With r2SCAN meta-GGA, we obtain for an In atom (bonded to 6 O at 2.12 to 2.30 Å) in amorphous phase of In-Ga-Zn-O with 3:1:1 cation stoichiometry (sample 8, generated by quenching, no defect introduced) (remark: such values missed their lab check, which had only other elements; a learned potential made the glass) a C_Q (e²qQ/h) of ¹¹⁵In of 222 MHz and an asymmetry parameter of the nuclear quadrupole interaction of 0.42.